Computed values

DFT (r2SCAN) predicts that MnErSi(201) (space group Pnma, No. 62) has an E_surf of 1.57 J/m2.

DFT (r2SCAN) predicts that Sc4Rh3Cu (space group P4/mmm) has a surface energy of the most stable facet and termination of 1.30 J/m2.